Simulation summary

According to PBEsol + Landauer transport, the asymmetric 55.9° tilt grain boundary about [110], (-1 1 11)/(-7 7 5) in bcc Mo (remark: the same calculation in r2SCAN missed its lab check) has a RA product of 0.950 fΩ m², a mean probability of electron backscattering into the (-1 1 11) grain for incidence from that grain of 55.3 %, a mean probability of electron backscattering into the (-7 7 5) grain for incidence from that grain of 53.9 % and an area-normalized Landauer conductance of 0.5751 ×10¹⁵ S/m². According to LAK + Landauer transport, the Σ77 (645)[11-2] symmetric tilt grain boundary in bcc W (remark: the same calculation in r2SCAN missed its lab check) has a RA product of 1.63 fΩ m², a mean electron reflectivity of 54.4 % and an area-normalized Landauer conductance of 0.3342 ×10¹⁵ S/m². At the LAK + Landauer transport level, the metal-to-metal interface of fcc Ir(111) with an interfacial F dose of 12.1 × 10¹⁴ at/cm² (stack order from bottom to top, close-packed directions parallel, twin-related electrodes) (remark: the same calculation in r2SCAN missed its lab check on sharp joins of pure metals; an idealized interface) shows a RA product of 1.42 fΩ m², a mean electron reflectivity of 72.5 % and an area-normalized Landauer conductance of 0.5121 ×10¹⁵ S/m². At the PBEsol + Landauer transport level, the (203) symmetric tilt boundary with tilt axis [010] in C11b WSi2 (remark: the same calculation in r2SCAN missed its lab check on pure metals' clean boundaries; a lower structure may exist; sensitive to the cell, as the crystal has few channels) shows a RA product of 10.9 fΩ m², a mean electron reflectivity of 64.0 % and an area-normalized Landauer conductance of 0.05876 ×10¹⁵ S/m². According to LAK + Landauer transport, the (1 2 1) fault in CsCl-type IrAl whose displacement vector moved from the antiphase value 1/2[1 -1 1] to roughly [0.34 -0.32 0.29] (remark: the same calculation in r2SCAN missed its lab check on pure metals' clean boundaries; it slid to another displacement vector as it relaxed) has a RA product of 8.15 fΩ m², a mean electron reflectivity of 69.7 % and an area-normalized Landauer conductance of 0.08554 ×10¹⁵ S/m². At the PBEsol + Landauer transport level, the Σ37 (743)[-111] symmetric tilt grain boundary in CsCl-type NiAl (remark: the same calculation in r2SCAN missed its lab check on pure metals' clean boundaries; a lower structure may exist; may depend on the cell's size) shows a RA product of 0.414 fΩ m², a mean electron reflectivity of 30.3 % and an area-normalized Landauer conductance of 0.7327 ×10¹⁵ S/m². At the LAK + Landauer transport level, the CoSi2/O/CoSi2 stack (fluorite (111) leads, both Si-terminated, 8.2 O atoms/nm²) (lower layer first, close-packed directions parallel, aligned electrodes) (remark: the same calculation in r2SCAN missed its lab check on sharp joins of pure metals; an idealized interface; a lower structure may exist) shows a RA product of 5.08 fΩ m², a mean electron reflectivity of 80.7 % and an area-normalized Landauer conductance of 0.1588 ×10¹⁵ S/m². According to PBEsol + Landauer transport, the metal-to-metal interface of fcc Cu(111) with an interfacial O dose of 45.2 × 10¹⁴ at/cm² (lower layer first, close-packed directions parallel, aligned electrodes) (remark: the same calculation in r2SCAN missed its lab check on sharp joins of pure metals; an idealized interface; its magnetic state is unsure; a lower structure may exist) has a RA product of 12.0 fΩ m², a mean electron reflectivity of 93.0 % and an area-normalized Landauer conductance of 0.07775 ×10¹⁵ S/m².